Calculated properties

PBEsol gives NaLi2F3 (Immm) (at 4.5 GPa) a lowest optical phonon frequency at Γ (imaginary shown as negative) of 66.73 cm-1 and an average electronic part of the relative permittivity of 2.026.